DFT results

When a single Cu adatom on two layers of pseudomorphic Ir on Ru(0001) is calculated with transition-state theory on PBEsol with r2SCAN+rVV10's prefactor (remark: not checked against measurements; the added element's arrangement is assumed; only a scale, as the barrier is under 3 kT), the rate per path of hopping in the easiest direction (400 °C) is 1.5e+11 s⁻¹. When a lone Ru adatom on two epitaxial Co monolayers strained to the in-plane lattice of the underlying Cu(111) is calculated with transition-state theory on RPBE with PBEsol's prefactor (remark: not checked against measurements; the added element's arrangement is assumed; only a scale, as the barrier is under 3 kT), the rate per path of hopping in the easiest direction (25 °C) is 1.4e+11 s⁻¹, the rate per path of hopping in the easiest direction (100 °C) is 2.4e+11 s⁻¹, the rate per path of hopping in the easiest direction (250 °C) is 4.6e+11 s⁻¹ and the rate per path of hopping in the easiest direction (400 °C) is 6.5e+11 s⁻¹.